Simulation summary

β-Si3N4(0001) slab terminated by 6.0 NH2 and 6.0 NH per square nanometer of surface, N atom (in C9H17HfN2; bonded to 2 C and Hf; accepting an H bond from N; one of 2 alike) of the adsorbed product of the step N-H* + HfCp(NMe2)3 → N-Hf(C5H5)(NMe2)2* + HNMe2, adsorbed at an areal density of 0.67/nm²
functional: HSE06 ΔSCF on r2SCAN+rVV10 geometries
remark: its lab check passed, but had no case like this; the product may have lower forms
BE(N 1s) relative to E_vac of the surface prior to adsorption (single-line experimental calibration): 402.01 eV
EB(N 1s) − EB(substrate N 1s): 1.58 eV